Calculated properties

- triclinic Ge4Se3S (space group P-1, no. 2), Bi replacing Se, ordered-alloy cell, site 2i, Ge coordination number 3, mean interatomic distance to these Ge atoms 2.57 Å: r²SCAN+rVV10 Bader charge on Bi for defect charge state q = 0 0.01 e, Bader charge on Bi for defect charge state q = -1 -0.11 e
- As2Se3 (space group C2/m), Bi on As's site, on the 4i site with 3 Se neighbours at a mean 2.47 Å: r²SCAN+rVV10 Bader charge on Bi for defect charge state q = 0 1.06 e
- triclinic Ge4SeS3 (space group P-1, no. 2), Bi replacing S, ordered-alloy cell, site 2i, Ge coordination number 3, mean interatomic distance to these Ge atoms 2.43 Å: r²SCAN+rVV10 (remark: this charge state isn't settled) Bader charge on Bi for defect charge state q = +1 0.18 e
- rhombohedral BaTiO3, Bi replacing Ti: r²SCAN Bader charge on Bi for defect charge state q = +1 2.64 e, Bader charge on Bi for defect charge state q = -1 1.98 e
- cubic MgZn7Se8 (space group F-43m, no. 216), Bi replacing Se, ordered alloy, 16e site, 4 Zn neighbours at a mean 2.47 Å: r²SCAN Bader charge on Bi for defect charge state q = +1 -0.12 e, Bader charge on Bi for defect charge state q = 0 -0.34 e, Bader charge on Bi for defect charge state q = -1 -0.53 e